DFT results

## the second transition state in the aqueous cleavage of the Si-N bond of Si(NH2)2F-N(SiH3)2 (a cluster model of silicon nitride) by OH⁻ with N(CH3)4⁺, 3 further explicit waters, etchant at 1 mol/L, its parts already together, associative path; at this point: Si-N breaks and H transfer
ωB97M-V/SMD//B3LYP-D4 results
Si-N Wiberg bond order (bond to the leaving group): 0.16
intrinsic atomic orbital charge on the central Si: 1.86 e
intrinsic atomic orbital charge on the leaving N: -1.37 e